Sn(NMe2)4 adsorbed on bare NiSi(010), in the setting Pnma, whose b is the shortest axis, coverage 0.44 per nm², intact by r2SCAN+rVV10 (remark: the thin slab distorts; the surface is metastable, as it has a lower form; at best metastable, as a reacted form is lower in r2SCAN+rVV10) -> q_ads (Bader, net) -0.28 e, change in surface work function due to the adsorbate -0.39 eV
O/ZrSi2(021) adatom layer (Si-terminated substrate, axes c < a < b), surface cell area 0.92 nm² by harmonic free energies on optB88-vdW//rev-vdW-DF2 (remark: not checked against measurements; rough, and ignores reactions; a lower bound, as no denser layer was counted) -> equilibrium coverage at 200 °C and 10 Pa O2 17.5 per nm², equilibrium coverage at 300 °C and 10 Pa O2 17.5 per nm², equilibrium coverage at 400 °C and 10 Pa O2 17.5 per nm²
hydrogenated amorphous silicon carbide (a-SiC:H, 42 at.% H, Si40C44H60 cell), one H2O molecule by transition-state theory on r2SCAN+rVV10 (remark: not checked against measurements; the glass is a bond-switching model; may hold only below about 10^5 Pa; uncertain by an order of magnitude or more; a real film may be far more permeable; in some cells a lower path may be missing, or what the saddle joins is unconfirmed, or the barrier is only a lower bound for its path) -> median log10 gas permeability over 5 cells (mol·m⁻¹·s⁻¹·Pa⁻¹, dilute limit, 25 °C) -33.1
tetragonal (P42/nmc) ZrO2:Lu with Lu at a cation-site fraction of 6.25% and compensating V_O at an O-site fraction of 1.56%, in-plane lattice fixed to the polar phase's (001) plane at -2% biaxial strain, most stable orientation of this phase, one Zr30Lu2O63 special quasirandom structure by r2SCAN+rVV10 (remark: this method missed its lab check) -> mean static relative permittivity at constant strain 34.6, out-of-plane static dielectric constant (constant strain, c axis in plane) 44.1, lowest principal static κ at fixed strain 20.3, intermediate principal static dielectric constant (strain-clamped) 38.5, highest principal static k value at fixed strain 44.9
InGaZnO4 in the amorphous state, 10 non-hydroxyl O atoms (those within 4 Å of the defect) at interstitial H (charge -1; as a hydroxyl; nearest metals Zn at 2.4 Å, Ga at 2.4 Å, Zn at 2.7 Å, In at 3.1 Å and In at 3.3 Å) by DFT-r2SCAN (remark: not checked against measurements; a learned potential made the glass; metals trap two of the electrons, and in HSE06 such forms are almost never as stable as charge +1; includes a lasting rearrangement of the glass; without the cell's charged background, about 0.2 eV higher per unit of positive charge) -> average initial-state O 1s BE shift vs. the same atoms in the defect-free cell -0.02 eV
hexagonal TaN in P-6m2, #187, unsupported nanowire of diameter 0.46 nm with its axis along [10-10], made, 8 atoms per unit cell, composition Ta4N4 by RPBE on rescaled r2SCAN geometries (remark: this method missed its lab check on elements' work functions; partly reconstructed from the ideal cut; counted from a Fermi level inside its gap) -> work function Φ 3.95 eV
gas-phase dissociation Se(SiMe3)F⁻ (rearranged) → SeF + SiMe3⁻ by ωB97M-V//ωB97X-D3(BJ) (remark: not checked against measurements) -> dissociation energy at 0 K 4.49 eV
nitrogen-on-oxygen substitutional defect in amorphous indium-gallium-zinc oxide (In:Ga:Zn molar ratio of 4:2:3), averaged across sites by HSE06 (relaxed in HSE06) (remark: a learned potential made the glass; not checked against measurements, and a related check on crystals missed) -> charge-state transition level (+/0) under the CBM 0.78 eV, charge-state transition level (0/−) under the CBM 0.74 eV, charge-state transition level (+/−) referenced to the VBM 1.49 eV, charge-state transition level (+/0) referenced to the VBM 1.48 eV, charge-state transition level (0/−) referenced to the VBM 1.52 eV
cubic ZrN in Fm-3m, #225, unsupported nanowire of diameter 0.78 nm with its axis along [100], made, 18 atoms per unit cell, composition Zr9N9 by DFT-r2SCAN (remark: this method missed its lab check on elements' work functions) -> work function Φ 1.96 eV
a-WO3 surface (4.1 OH nm⁻²) representing the native oxide of tungsten, reaction O-H* + HfCl4 → O-HfCl3* + HCl at a full inhibitor layer of (dimethylamino)trimethylsilane (bound by SiMe3(NMe2) + H* → SiC3H9* + C2H7N; 2.7 per nm²), A = 1.46 nm², P = 10 Pa by transition-state theory on optB88-vdW//r2SCAN+rVV10 (remark: not checked against measurements; from a constrained structure, not a true saddle; one patch of a glass that a learned potential made; the true top may be higher; with estimated vibrations) -> Arrhenius activation energy of the reaction from the adsorbed state at 250 °C 1.73 eV, log10 of the forward rate constant from the adsorbed state (s⁻¹) at 250 °C -4.9, base-10 logarithm of the reactive sticking coefficient, 250 °C -17.2
the reaction SiCl3F* → SiCl2F* + Cl* on Co/Si-terminated CoSi(100) by rev-vdW-DF2 (remark: DFT didn't follow the whole path) -> TS Si···Cl distance (bond cleavage) 2.14 angstrom, magnitude of the TS imaginary frequency with the slab atoms held fixed 115 cm-1, net Bader charge of the adsorbate at the transition state -0.19 e, zero-point energy correction to the forward activation energy -0.02 eV
Ge, hydrogen interstitial, N_defect = 1e20 cm^-3, charge state -1, free-carrier scattering omitted by PBEsol (partly with r2SCAN force constants) + T-matrix and Boltzmann transport (remark: the same calculation in r2SCAN missed its lab check on dopants that give free carriers; from a small supercell, whose images affect the defect strongly; the host's gap nearly or wholly closes in this functional; sensitive to a small gap between the defect's levels) -> κ_L at 200 K 54.8 W/m·K, κ_L at 400 K 28.4 W/m·K, κ_L at 600 K 18.8 W/m·K
aqueous cleavage of the B-N bond of B(OH)2-NHB(NH2)2 (a cluster model of boron nitride) by HF, associative pathway, 3 additional explicit waters, etchant concentration 1 mol/L by ωB97M-V/SMD//B3LYP-D4 (remark: this method missed its lab check) -> G_rel of the reactant complex (RC) at 25 °C, with the infinitely separated reactants set to zero 9.7 kJ/mol, Gibbs free energy change at 25 °C from the separated reactants to transition state 1 (B-F bond-forming step) 59.5 kJ/mol, G(adduct intermediate) − G(separated reactants) at 25 °C -11.2 kJ/mol, Gibbs free energy change ΔG on going from the separated reactants to the second TS (B–N scission) at 25 °C 10.8 kJ/mol, Gibbs free energy of the product complex relative to the separated reactants at 25 °C -16.0 kJ/mol
gas-phase reaction TaBr5 + H2O → TaBr4(OH) + HBr by PBE0-D3(BJ) (remark: not checked against measurements; the barrier from the reactants' complex may be much higher) -> Δ‡H (one step, 298 K, from separated reactants) 10.3 kJ/mol, ΔS^‡ of the elementary step at 298 K and 1 bar, vs. separated reactants -142 J/(mol K)
a-Al2O3 with a surface OH coverage of 7.2 per nm², MoO2Cl2 adsorbed on a full inhibitor layer of butyl(dimethylamino)dimethylsilane (bound by SiMe2(nBu)(NMe2) + H* → SiC6H15* + C2H7N; 2.7 per nm²), less one molecule per cell,, 1.11 nm² supercell by transition-state theory on ωB97M-V//r2SCAN+rVV10 (remark: not checked against measurements; one patch of a glass that a learned potential made; the reference layer relaxed to a lower form; the slab has a lower form; with estimated vibrations) -> Arrhenius E_des for intact molecular desorption at 400 °C 1.05 eV, log10(k_des/s⁻¹) for molecular desorption at 250 °C 8.1, log10(k_des/s⁻¹) for molecular desorption at 400 °C 10.4, log10(k_des/s⁻¹) for molecular desorption at 550 °C 11.8
gas-phase oxidative addition Rh(C2H4)Cp + CH3CH2I → Rh(C2H4)(C2H5)CpI by transition-state theory with Eckart tunneling on r2SCAN-D4//ωB97X-D3(BJ) (remark: the same calculation in ωB97M-V missed its lab check on rates; may be far slower at low pressure; backside and radical paths weren't searched) -> log₁₀ of the rate coefficient in cm³ molecule⁻¹ s⁻¹ at 100 °C in the high-pressure limit -13.7, log₁₀ of the rate coefficient in cm³ molecule⁻¹ s⁻¹ at 200 °C in the high-pressure limit -14.0, log₁₀ of the rate coefficient in cm³ molecule⁻¹ s⁻¹ at 300 °C in the high-pressure limit -14.2, log₁₀ of the rate coefficient in cm³ molecule⁻¹ s⁻¹ at 400 °C in the high-pressure limit -14.3
amorphous indium gallium oxide with an atomic In:Ga ratio of 1:5, O atom (neighbours Ga at 1.83 Å (which has 4 O), Ga at 1.85 Å (4 O), In at 2.18 Å (5 O); 3.12 Å from the defect) at an O vacancy (charge +1; the missing O was bonded to 1 In and 2 Ga; nearest metals Ga at 2.1 Å, In at 2.1 Å, Ga at 2.6 Å, Ga at 2.9 Å and Ga at 3.4 Å) by HSE06 on r2SCAN geometries (remark: not checked against measurements; a learned potential made the glass; it may ionize in a larger cell; this form is never the stable one in HSE06) -> isotropic component of the ¹⁷O hyperfine tensor -68.2 MHz, smallest-magnitude principal component of the oxygen-17 hyperfine interaction -65.2 MHz, ¹⁷O hyperfine principal value (intermediate in magnitude) -65.3 MHz, principal ¹⁷O HFCC (largest in magnitude) -74.0 MHz
alpha-quartz SiO2 in P3221, P on O's site, net spin 0 μB at charge +3 and 1 μB at charge +2 by HISS (remark: it has rearranged away from the named sites; one charge is never the lowest (negative U); a lower electronic state was found; an unsure charge correction; such values missed their lab check) -> ΔE_rel at q = +3, initial geometry q = +2 2.11 eV, ΔE_rel at q = +2, initial geometry q = +3 2.87 eV
neutral K atom interacting with a neutral Sb atom in vacuum, ΔE = E_pair − ΣE_atom, lowest electronic state identified by scalar-relativistic ωB97M-V (remark: not checked against measurements) -> interaction energy ΔE_int at 1.2 Å 80.07 eV, interaction energy ΔE_int at 1.3 Å 55.01 eV, interaction energy ΔE_int at 1.4 Å 37.71 eV, interaction energy ΔE_int at 1.5 Å 25.89 eV, interaction energy ΔE_int at 1.6 Å 17.87 eV, interaction energy ΔE_int at 1.8 Å 8.669 eV
CuAl2 in I4/mcm, Ir on Al's site by RPBE + defect scattering theory (remark: not checked against measurements) -> Δρ_0,avg/c in the dilute limit 11.6 μΩ cm per at.%
oxidative attack of H2SO5 on the Si–Si bond of SiH(SiH3)2–SiH3 (a cluster representing silicon) in water, one-step oxidation by 1 molar preassociated etchant with 3 added explicit waters by LC-ωPBE-D3(BJ)/SMD//B3LYP-D4 (remark: this method missed its lab check; the change with temperature is unreliable) -> decadic logarithm of the Eyring–Polanyi rate per bond in s⁻¹ at 80 °C with the pre-formed etchant complex at 1 mol dm⁻³ -11.6, decadic logarithm of the Eyring–Polanyi rate per bond in s⁻¹ at 130 °C with the pre-formed etchant complex at 1 mol dm⁻³ -9.6
HCN_ads on copper (111) by detailed balance with unit sticking on rev-vdW-DF2 (remark: this method missed its lab check on binding energies) -> log10 k_des (s⁻¹) at 200 °C 11.5, log10 k_des (s⁻¹) at 300 °C 12.1, log10 k_des (s⁻¹) at 400 °C 12.4
interstitial hydrogen in amorphous indium gallium zinc oxide (In:Ga:Zn = 5:1:3), realization no. 6 of the 168-atom cell by HSE06 (relaxed in HSE06) (remark: a learned potential made the glass; the activation energy is too high, to judge by measurements) -> percolation barrier for migration, referenced to the deepest site, charge +1 1.52 eV
surface reaction NH2NH_ads → NH2_ads + NH_ads over Rh(111) by harmonic transition-state theory on r2SCAN+rVV10//rev-vdW-DF2 (remark: the same calculation in rev-vdW-DF2 missed its lab check on barriers; the slab's lower magnetic state isn't used) -> 200 °C forward rate constant, log10(k/s⁻¹) 6.1, 300 °C forward rate constant, log10(k/s⁻¹) 7.4, 400 °C forward rate constant, log10(k/s⁻¹) 8.4, log10 of the reverse rate constant in s⁻¹ at 300 °C, per site at unit coverages -4.7